Simulation summary

Task: estimate the rigid-ion Morse (force field) result for the (010) surface of Li2TiO3 (C2/c) (4.3 Å film).
Answer: surface energy σ 2.24 J m-2

Q: What does PET-OMat-S (machine-learned potential) give for Pd2FePt3Co2Ni2 (I4mm, #107)?
A: The transverse sound velocity vt of the polycrystalline aggregate is 2.317 km/s and the Debye temperature from elastic wave velocities is 325.6 K.

Q: What does DFT-LDA give for CaYCu2Ga4(110) (Amm2, #38) (3.6 Å slab)?
A: The electron work function is 2.89 eV.

Q: What does r2SCAN meta-GGA give for Ag2FeSnS4 (Pmn2_1, #31) (remark: not the ground state; doubtful: it includes the strain energy of another functional's geometry)?
A: The heat of formation is -0.38 eV per atom.
When Ag2FeSnS4 (phase not stated) is measured, the formation enthalpy is -322.1 kJ/mol (298 K, EMF).

Task: estimate the HISS result for the Pt(Pd) defect (5-fold site) in Sr2Pd3AlSi4 (C222, #21) (sublattice concentration 1/9).
Answer: density of states within about 0.4 eV of the Fermi energy 0.285 states/eV per atom

Task: estimate the HSE06 hybrid DFT result for Hf3Zr3CN5 (P3m1, #156).
Answer: density of states within about 0.4 eV of the Fermi energy 0.242 states/eV per atom

Q: What does DFT (PBEsol) give for TaNb2As (I-4, #82) (remark: without LO-TO splitting)?
A: The ω_max(Γ) is 290 cm^-1.

Task: estimate the DFT (PBEsol) result for the As(Se) defect (site 4 of 5) in Ge7SSe5Te (Cm, #8) (sublattice concentration 1/15).
Answer: lattice constant a 6.797 Å, cell parameter along the b axis 3.904 Å, lattice parameter c 23.22 Å, average bond length at the dopant site (6 nearest neighbors) 2.706 Å and ΔV_atom/V_atom -0.643 %

Task: estimate the HSE06 hybrid DFT result for the neutral O(i) defect in SrPbSe2 (R-3m, #166) (28-atom supercell, elemental reference states) (remark: doubtful: it includes the strain energy of another functional's geometry).
Answer: energy of formation -0.81 eV

Task: estimate the DFT-LDA result for PdAu5InSb (Amm2).
Answer: volume per atom 17.7 Å³/atom

Task: estimate the r2SCAN meta-GGA result for ZrPbO4(110) (I4_1md, #109) (4.9 Å slab).
Answer: surface energy σ 1.15 J m-2

Task: estimate the HSE06 hybrid DFT result for Cd substituting for Al in Ga3AlPSb3 (Pmm2) (1 in 4).
Answer: calculated largest energy gap near the Fermi level 0.519 eV and calculated E_LUMO − E_HOMO 0.000 eV

Q: What does r2SCAN meta-GGA give for the (100) surface of TaNi7As2 (I4/mmm) (5.5 Å film)?
A: The density of states within about 0.2 eV of the Fermi energy is 0.761 states/eV per atom.

Task: estimate the PET-MAD-S 1.6 (machine-learned potential) result for the (110) surface of Zr3RhN (Cmcm) (9.4 Å film).
Answer: surface energy σ 2.15 J m-2

Q: What does DFT (PBEsol) give for MgBeC (F-43m, #216)?
A: The calculated E_gap is 0.86 eV.

Task: estimate the r2SCAN meta-GGA result for NbRh(001) (P2/m, #10) (11.3 Å slab).
Answer: electron work function 4.27 eV

Q: What does DD-RSH-CAM give for hexagonal Ga2S3?
A: The calculated largest energy gap near the Fermi level is 3.512 eV and the calculated E_LUMO − E_HOMO is 3.512 eV.
In the lab, Ga2S3 (Cc) shows a band gap of 3.2 eV.

Task: estimate the r2SCAN meta-GGA result for the Pb(Sb) defect (3-fold site) in a sheet of Sc2Sb2Se3Te3 (12.5% Pb-doped).
Answer: calculated largest energy gap near the Fermi level 0.866 eV and calculated E_LUMO − E_HOMO 0.000 eV

Task: estimate the mBEEF result for the Sb(Ta) defect in hexagonal Ta2N (P-31m, #162) (sublattice concentration 1/18).
Answer: density of states within about 0.4 eV of the Fermi energy 0.388 states/eV per atom

Task: estimate the HSE06 hybrid DFT result for ZrAuZn2 (F-43m, #216).
Answer: calculated E_gap 0.00 eV

Task: estimate the HSE06 hybrid DFT result for Bi2InSbTe6(010) (Imm2, #44) (12.7 Å slab).
Answer: density of states within about 0.2 eV of the Fermi energy 0.397 states/eV per atom

Task: estimate the DFT-LDA result for RbBeCl3(010) (Cmc2_1, #36) (20.6 Å slab) (remark: doubtful: it includes the strain energy of another functional's geometry).
Answer: surface energy σ 0.22 J m-2

Q: What does r2SCAN+rVV10 give for the Fe(W) defect in SrWO4 (C2/c, #15) (sublattice concentration 1/4)?
A: The total magnetization of the cell is 2 μ_B and the maximum spin magnetic moment on a single atom is 1.356 μ_B.

Task: estimate the r2SCAN0 result for Hf substituting for Lu in NaLuRuH6 (F-43m) (1 in 4).
Answer: calculated largest energy gap near the Fermi level 4.065 eV and calculated E_LUMO − E_HOMO 0.000 eV

Task: estimate the HSE06 hybrid DFT result for NaCaYF6 (P3, #143).
Answer: calculated largest energy gap near the Fermi level 9.813 eV and calculated E_LUMO − E_HOMO 9.813 eV

Q: What does r2SCAN meta-GGA give for the Ge(Al) defect in Sr2CaPt7Al2 (C2/m, #12) (sublattice concentration 1/6)?
A: The density of states within about 0.4 eV of the Fermi energy is 0.363 states/eV per atom.

Q: What does HSE06 hybrid DFT give for Cs2ScCoBr6(10-10) (P-3m1, #164) (13.1 Å slab)?
A: The conduction band minimum below the vacuum level is 2.05 eV.

Q: What does r2SCAN+SOC give for the Zn(Ge) defect in Hf2Ge (I4/mcm, #140) (sublattice concentration 1/8)?
A: The density of states within about 0.4 eV of the Fermi energy is 0.531 states/eV per atom.

Task: estimate the HSE12s result for the S(Te) defect in Pd3Te4 (Fd-3m, #227) (12.5% S-doped).
Answer: density of states within about 0.4 eV of the Fermi energy 0.427 states/eV per atom

Task: estimate the rVV10 result for the Ni(Se) defect (site 2 of 3) in ZrSe3 (P2_1/m, #11) (sublattice concentration 1/24).
Answer: density of states within about 0.4 eV of the Fermi energy 0.205 states/eV per atom

Q: What does DFT (PBEsol) give for SrPdAuSn2(100) (P4/nmm, #129) (4.7 Å slab) (remark: doubtful)?
A: The density of states within about 0.2 eV of the Fermi energy is 0.600 states/eV per atom.

Task: estimate the r2SCAN meta-GGA result for a (0001)-oriented film of Ta2Nb5 (thickness ≈ 13 Å, indexed as {111} in the underlying cubic cell, V substituted for the outermost Ta).
Answer: magnetization M 0.33 μB/atom